Calculated properties

1. ScLuGe2O7 (C2): DFT-PBE hole mass (harmonic mean over directions) 2.630 m_e
2. brucite (MgH2O2), freestanding sheet, 1 layer: PBE+D3 energy of formation -1.76 eV per atom
3. As2SSe2 (Cm): PBE+D3(BJ) energy of formation -0.15 eV per atom
4. ZrSrB4C4 (P4/m), Ba_Sr defect, 1 in 4: DFT-PBEsol lattice constant a 5.359 Å, lattice constant c 3.544 Å, mean distance from the doped site to its 16 nearest neighbours 2.784 Å, change in volume per atom 1.829 %
5. ZnSnSb2 (zinc tin antimonide) (I-42d), (110) face, 4.4 Å film: PET-OMat-S (machine-learned potential) surface energy 0.38 J/m²
6. TiNi4GeO8 (F-43m), N_O defect (next to 1 Ge), 3.12% N: DFT-PBEsol (remark: not the ground state) net spin moment of the cell 31 μB, largest spin moment on one atom 1.511 μB
7. ordered Ge1.5Si1.5N4 (P-6), neutral Va_N defect (next to 2 Ge and 1 Si), 28-atom cell: DFT-PBE mean outward shift of the defect site's first shell of neighbours 0.130 Å, largest shift of a host atom 0.815 Å
8. Al4GaAs3Sb2 (Cm), Si_Sb defect (site 1 of 2), 1 in 6: DFT-PBEsol substitution energy 0.72 eV
9. BiSb3Te6 (Pm), freestanding sheet, 2 layers: PBE+D3(BJ) electron affinity 4.30 eV
10. alpha-titanium nitride bromide (Pmmn), freestanding sheet, 1 layer: PBE+D3(BJ) electron affinity 5.62 eV
11. PbSO3 (lead sulfite) (P2_1/m), (010) face, 10.6 Å film: r²SCAN+rVV10 electron affinity 2.88 eV
12. Hf2N2O (I4/mmm), (101) surface, 7.4 Å film: PW91 electron affinity 2.47 eV